{"compound": "Nb3TaC2N2", "space_group": "C2/m", "system": "+4.5% biaxial strain in the (100) plane", "method": "SevenNet-0 (machine-learned potential)", "energy relative to the unstrained structure [meV/atom]": 44.70, "⟨σ_∥⟩ (tension positive) [GPa]": 14.23}